bimolecular gas-phase insertion step SiHCl + RhH(CO)₄ → Rh(SiH₂Cl)(CO)₄ by ωB97X-D3(BJ) => charge on the rhodium centre in the product by Hirshfeld partitioning 0.14 e, charge on the silicon centre in the product by Hirshfeld partitioning 0.17 e